{"formula": "wolframite indium orthotantalate", "sg": "P2/c", "case": "+6.75% [100]/[010] shear strain", "xc": "PBEsol", "elastic strain energy [meV per atom]": 12.28, "stress in shear [GPa]": 4.789}